Calculated properties

[HSE06] MnGa (space group R3̄m, rhombohedral), lead substitutional on gallium (Pb_Ga) (site 2 of 3), substitution level 1/13 (remark: doubtful): net spin moment of the cell = 45.77 μB